Simulation summary

When GaIn6P7 [R3m] is calculated with MACE-MPA-0 (machine-learned potential), the B0 is 68 GPa. We ran PBE+U on CuCrSO5 [C2/m] and found that its largest local magnetic moment (spin contribution) is 3.020 Bohr magnetons.